Formula  Space group  System  Method  Calculated band gap [eV]
SnGeBi2Te5  R3m, No. 160  +0.8% uniaxial strain along [1-100]  r²SCAN+rVV10  0.32